Computed values

hydroxylated α-cristobalite SiO₂(101) with 4.9 single silanols per nm², reaction O-V(NMe2)3* + H2O → O-V(NMe2)2(OH)* + HNMe2 (co-reactant's ligand exchange; following O-H* + V(NMe2)4 → O-V(NMe2)3* + HNMe2; the grafted V is bonded to one O of the surface), 1.63 nm² slab cell by transition-state theory on RPBE//r2SCAN+rVV10 (remark: r2SCAN+rVV10 missed its lab check on barriers; the reference surface isn't in its lowest form; the reference surface relaxed to a lower form) → log10 of the gas-surface reaction rate in s⁻¹ per free site at a reactant gas pressure of 1 Torr and 100 °C -4.8, log10 of the gas-surface reaction rate in s⁻¹ per free site at a reactant gas pressure of 1 Torr and 200 °C -3.6, log10 of the gas-surface reaction rate in s⁻¹ per free site at a reactant gas pressure of 1 Torr and 300 °C -2.8, log10 of the gas-surface reaction rate in s⁻¹ per free site at a reactant gas pressure of 1 Torr and 400 °C -2.2
Ge(111), with one H on each top Ge atom, etch step (*Ge)SiH2(OH) + H2O(g) → *GeH + SiH2(OH)2(g) (H2O breaking the last Si-Ge back bond), 1.25 nm² cell by transition-state theory on HSE06-D3(BJ)//r2SCAN+rVV10 with a CCSD(T) cluster correction (remark: r2SCAN+rVV10 missed its lab check on barriers) → log₁₀[r(1 Torr, 25 °C)/s⁻¹] for reaction from the gas phase (r per free site) -15.5, log₁₀[r(1 Torr, 250 °C)/s⁻¹] for reaction from the gas phase (r per free site) -7.9, log₁₀[r(1 Torr, 600 °C)/s⁻¹] for reaction from the gas phase (r per free site) -3.8, decadic logarithm of the barrier-crossing rate constant in s⁻¹ from the adsorbed state at 25 °C -10.9, decadic logarithm of the barrier-crossing rate constant in s⁻¹ from the adsorbed state at 250 °C -1.4, decadic logarithm of the barrier-crossing rate constant in s⁻¹ from the adsorbed state at 600 °C 3.6